Computed values

ScZrN2 in P4/mmm, tetragonal, [110] axis strained uniaxially by -1% by HISS → volume 11.4 Å³/atom